DFT results

Task: estimate the r²SCAN result for the point defect Pt_{i} in FeSi-type ruthenium monosilicide (space group P213) (remark: this charge state isn't settled).
Answer: Bader charge of the Pt atom (defect charge 0) -2.24 e

Task: estimate the r²SCAN result for Pt on Mg's site in MgAl2O4 spinel (space group Fd-3m).
Answer: Bader charge of the Pt atom (defect charge +3) 1.72 e, Bader charge of the Pt atom (defect charge +2) 1.45 e, Bader charge of the Pt atom (defect charge +1) 1.24 e, Bader charge of the Pt atom (defect charge 0) 0.89 e, Bader charge of the Pt atom (defect charge -1) 0.36 e and Bader charge of the Pt atom (defect charge -2) -0.32 e